Computed values

[r2SCAN] N-for-O substitution in the Ru(0001)/a-SiO2/Ru(0001) stack (excess O: 1.1 nm⁻²), 6.9 Å from the electrode's outer plane at interface 1, in the amorphous SiO2, at a site bonded to 2 Si, 10.5×10¹³ per cm² (remark: one site in one model; a level is partly filled, so the charge isn't a whole one): number of Bader electrons that the electrode gains from the defect = -0.38, Bader charge of the N atom = -2.12 e
[ωB97M-V//r2SCAN+rVV10] bulk crystalline ZnF2 in P42/mnm, etch reaction ZnF2(s) + 2 Hacac(g) → Zn(acac)2(g) + 2 HF(g) (remark: only r2SCAN+rVV10 has a lab check's verdict): overall reaction energy per atom removed = 1.56 eV
[LAK on r2SCAN geometries] amorphous InGaZnO4 of low density (4.75 g/cm³), H atom (neighbours Ga at 1.57 Å (which has 3 O), In at 2.17 Å (4 O); nearest O at 2.62 and 2.69 Å; H at 2.27 Å) at an O vacancy holding two H (charge 0; as two H on metals; the missing O was bonded to 2 In and 1 Ga; nearest metals Ga at 1.9 Å, In at 2.3 Å, In at 2.3 Å, In at 3.5 Å and Zn at 4.0 Å) (remark: such values missed their lab check, which had only other elements; a learned potential made the glass): quadrupole coupling C_Q of ²H = 0.077 MHz, field-gradient asymmetry η = 0.27
[HSE06//r2SCAN+rVV10] isolated Ru adatom on clean β-Si3N4(0001) (remark: the same calculation in r2SCAN+rVV10 missed its lab check on barriers; assumes that the spin changes freely along the path; the surface is metastable, as it has a lower form): hopping diffusion barrier in the easiest direction = 2.345 eV
[HSE06 ΔSCF on r2SCAN+rVV10 geometries] OH-terminated m-HfO2(-111) (terminal OH: 2.3 nm⁻², bridging OH: 2.3 nm⁻²), N atom (in C2H7N, which has no bond to the surface; bonded to H and 2 C; donating an H bond to O) of reacted Zr(NMe2)4 (split into C6H18N3Zr (on Hf and O) and C2H7N (with H from the slab, with no bond to the surface)), coverage 0.76 per nm² (remark: not checked against measurements; other products may be lower): core-level N 1s binding-energy shift (relative to N bonded to 2 C and Zr in gaseous Zr(NMe2)4) = 0.97 eV
[r2SCAN] Mo at the coincidence interface of Ru(0001) with Ti(0001), one solute atom per 1.01 nm², matched at 16:13 surface cells, rotated by 13.9°, Ti strained by 2.2% and 2.2% (remark: this method missed its lab check; an idealized interface, with no sites tried inside the Ti; the conductor would break within itself first): Rice-Wang change in the work of separation per solute atom (negative if embrittling) (solute on the Ti fracture surface) = 2.12 eV, change in the work of separation per area (solute on the Ti fracture surface) = 0.34 J/m²
[r2SCAN+rVV10] Si(110) surface with its remaining dangling bonds terminated by H, reaction SiH3CH3(g) → SiH2CH3* + H* (dissociative adsorption; SiH2CH3 goes to the Ge atom and H to the Si atom) at two bonded surface atoms (bare Si and bare Ge), 1.25 nm² cell (remark: not checked against measurements): adsorption energy before reaction (negative if bound) = -0.53 eV, reaction energy (from the separated reactants to the product) = -2.11 eV
[transition-state theory on rev-vdW-DF2//r2SCAN+rVV10] otherwise clean GaAs(001) with the β2(2×4) reconstruction, reaction CH3* + H* → CH4(g) (recombinative desorption) at a threefold atom at the trench's edge and the dimer atom that it bears (Ga-CH3 and As-H), 2.55 nm² cell (remark: r2SCAN+rVV10 missed its lab check on barriers; a higher saddle may lie on the way; the surface rearranged as it relaxed): log10 of the rate constant of crossing the barrier in s⁻¹ (400 °C) = 1.5, log10 of the rate constant of crossing the barrier in s⁻¹ (550 °C) = 3.7, log10 of the rate constant of crossing the barrier in s⁻¹ (700 °C) = 5.2
[LC-ωPBE-D3(BJ)/SMD//B3LYP-D4] aqueous cleavage of the Ge-N bond of Ge(OH)3-NHGeH3 (a cluster model of germanium oxynitride) by HF2⁻, 3 further explicit waters, etchant at 1 mol/L, associative path (remark: this method missed its lab check): Gibbs energy barrier at 25 °C (largest rise from the reactants or any minimum reached first) = 39.7 kJ/mol, log10 of the Eyring rate per bond in s⁻¹ (25 °C, 1 mol/L of etchant) = 5.8
[harmonic transition-state theory on RPBE//rev-vdW-DF2] the reaction CH3CH(CH3)CH(CH3)CH3* → CH3CH(CH3)C(CH3)CH3* + H* on Ru(0001): log10 of the backward rate constant in s⁻¹ (300 °C, per site at unit coverages) = 8.2, log10 of the reaction probability per collision from the gas (300 °C) = -18.5
[r2SCAN] V2N in P-31m, interstitial H, most stable site, H next to 6 V and 2 N, H taken from H2 gas (remark: not checked against measurements): solution energy (without zero-point energy) = -0.08 eV, solution energy (with zero-point energy) = -0.04 eV
[r2SCAN+rVV10] HfO2:Ni (3.12 cat%) in the monoclinic P21/c phase with compensating V_O on 1.56% of sites, stress-free, one quasi-random Hf31NiO63 cell: mean Bader charge of Ni = 1.30 e, mean Bader charge of Hf = 2.72 e, mean Bader charge of O = -1.36 e
[PBEsol + non-self-consistent spin-orbit coupling] Pt in Fm-3m, No. 225, free-standing 0.39 nm thick (100) film, 2 atomic layers, 300 K, current along [001] (remark: not checked against measurements): ballistic conductance per width (Fermi level shifted by -0.2 eV) = 6.22 G₀/nm, ballistic conductance per width (Fermi level shifted by -0.1 eV) = 6.69 G₀/nm, ballistic conductance per width (Fermi level shifted by +0.1 eV) = 6.04 G₀/nm, ballistic conductance per width (Fermi level shifted by +0.2 eV) = 5.98 G₀/nm
[r2SCAN-D4//ωB97X-D3(BJ)] gaseous BEt2Cl, name: chlorodiethylborane: adiabatic ionization energy = 9.22 eV
[r2SCAN + Boltzmann transport with a constant relaxation time] Ba5Ga5Pb in P-6m2, No. 187, r2SCAN structure (remark: this method missed its lab check on Hall coefficients for a constant mean free path; may not be converged): ordinary weak-field Hall coefficient at 295 K (negative if electron-like) (field along a) = 8.69 ×10⁻¹⁰ m³/C, ordinary weak-field Hall coefficient at 295 K (negative if electron-like) (field along c) = -9.14 ×10⁻¹⁰ m³/C, ordinary weak-field Hall coefficient at 295 K (negative if electron-like) (averaged over directions) = 2.74 ×10⁻¹⁰ m³/C
[r2SCAN+rVV10//rev-vdW-DF2] reaction O2* → 2 O* on Ru/Si-terminated CsCl-type RuSi(110) precovered with 13.4 O per nm², 0.97 nm² cell (remark: the same calculation in rev-vdW-DF2 missed its lab check on clean surfaces' barriers; the surface itself rearranges; the layer rearranges into a lower form than its reference; the layer has a lower arrangement that the search missed; the layer rearranges into a higher form than its reference, and a lower one may exist; may include a further rebuilding of the surface; the path may rise further; only an estimate, as no saddle converged; the top lies below the separated reactants or products): reverse activation barrier from the separately adsorbed products = 3.94 eV
[r2SCAN+rVV10] unsupported w-ZnO(10-10) film (P6_3mc, 4 cation layers), bare (remark: not checked against measurements): mean bond length of O bound to 3 cations (at the surface) = 1.89 Å, mean Bader charge of O bound to 3 cations (at the surface) = -1.22 e, mean bond length of O bound to 4 cations (at the surface) = 1.95 Å, mean Bader charge of O bound to 4 cations (at the surface) = -1.25 e
[HSE06 on r2SCAN+rVV10 geometries] layered hexagonal (held flat) AlN with Ca on 8.33% of the cation sites and Ge on 8.33% of the cation sites, stress-free, one quasi-random Al40Ca4Ge4N48 cell (remark: not checked against measurements): highest filled level relative to the wurtzite phase's (aligned at the anions) = 0.49 eV, lowest empty level relative to the wurtzite phase's (aligned at the anions) = 0.16 eV
[r2SCAN-D4//ωB97X-D3(BJ)] reaction Re(O)H(g) + e⁻ → ReO⁺(g) + H(g) + 2e⁻ (remark: not checked against measurements; a ground state's spin is unsure): thermochemical threshold energy at 0 K = 11.71 eV
[ωB97M-V//ωB97X-D3(BJ)] gaseous ZrEtCl, name: chloro(ethyl)zirconium (remark: not checked against measurements): anion vertical detachment energy = 1.01 eV
[harmonic transition-state theory on optB88-vdW//rev-vdW-DF2] the reaction Rh(C2H4)2(Cp)* → Rh(cyclo[CCHCHCHCH])(C2H4)2* + H* on Rh(111) precovered with 5.1 H per nm², 1.57 nm² cell (remark: the same calculation in rev-vdW-DF2 missed its lab check on clean surfaces' barriers; may be too fast, as any rise to the separated fragments isn't counted): log10 of the forward rate constant in s⁻¹ (200 °C) = 8.1, log10 of the forward rate constant in s⁻¹ (300 °C) = 9.0, log10 of the forward rate constant in s⁻¹ (400 °C) = 9.6
[harmonic transition-state theory on RPBE//rev-vdW-DF2] the reaction MoCl5* + Al* → MoCl4* + AlCl* on Mo(321) (remark: the barrier may be far too high, as the path may not begin at the reactant's lowest pose): log10 of the forward rate constant in s⁻¹ (200 °C, per site at unit coverages) = 5.9, log10 of the forward rate constant in s⁻¹ (300 °C, per site at unit coverages) = 7.1, log10 of the forward rate constant in s⁻¹ (400 °C, per site at unit coverages) = 8.0, log10 of the backward rate constant in s⁻¹ (300 °C, per site at unit coverages) = -0.5
[r2SCAN+rVV10] GaF3 in the amorphous phase, top Ga atom (originally bonded to 5 F) carrying 1 CH3 (the surface has 1 F fewer), 1.39 nm² cell (remark: one site of one small amorphous model): Bader charge of the Ga atom = 1.81 e, total Bader charge of the ligands = -0.23 e, outward displacement of the Ga atom = 0.12 Å, length of the Ga atom's shortest bond to the surface = 1.85 Å, number of the Ga atom's remaining bonds to the surface = 4
[r2SCAN] InGaZnO4 (R3m) with [F_O] = 7.7×10²⁰ cm⁻³ (1.56% of all O sites), crystal with Ga and Zn in separate layers, periodic array of neutral dopants, site beside 1 Ga and 3 Zn, at the undoped r2SCAN lattice, site symmetry 3m, no spin-orbit coupling (remark: the same calculation in HSE06 missed its lab check; another form is close in energy, and other methods may prefer it): rise of the absorption edge (undoped host with as many electrons in rigid bands) = 1.005 eV, optical effective mass (undoped host with as many electrons in rigid bands) = 0.391 m_e, unscreened plasma energy (undoped host with as many electrons in rigid bands) = 1.64 eV